DFT results

With r²SCAN+rVV10, we obtain for tetragonal (P4mm) BaTiO3(001) sandwiched between RuO2-terminated SrRuO3(001) electrodes under short-circuit conditions (17 cation planes thick, ending in BaO, at -2% biaxial strain, cubic perovskite SrRuO3 strained to fit the film, abrupt single-domain model, at the interface that the polarization points away from) (remark: not checked against measurements) a density of atomic contacts across the interface between film-side Ba and electrode-side Ru of 26.5 per nm², a shortest contact distance between film Ba and electrode Ru atoms of 3.44 Å, an average length of interfacial contacts between Ba atoms of the film and Ru atoms of the electrode of 3.44 Å, a density of atomic contacts across the interface between film-side Ba and electrode-side Sr of 6.6 per nm², a shortest contact distance between film Ba and electrode Sr atoms of 4.09 Å and an average length of interfacial contacts between Ba atoms of the film and Sr atoms of the electrode of 4.09 Å.